Computed values

| formula | symmetry | case | method | remark | result | observed |
|---|---|---|---|---|---|---|
| lanthanum aluminum oxide | R3m | - | DFT-r2SCAN | - | mass density 5.247 g cm⁻³; nearest-neighbor distance averaged over all atoms 1.963 angstrom; lattice parameter a 3.667 angstrom; c lattice constant 17.44 angstrom; average La-site bond length (6 nearest neighbors) 2.398 angstrom | LaAlO3 (perovskite, R-3c): density 6.532 g/cm³ (from unit-cell volume) |
| Pb₃Se₂Te | Immm | -0.8% uniaxial strain along [010] | DFT-PBE | doubtful | effective mass of electrons 0.14 m_0 | - |
| Sc₂InAlO₆ | R3 | -2% biaxial strain in the (0001) plane | DFT-HSE06 | - | calculated minimum vertical band gap 5.900 eV | - |
| Zr₂V₃Au₃ | P6₃/mcm | - | DFT-PBE | - | cell volume per atom 18.5 Å³ per atom | - |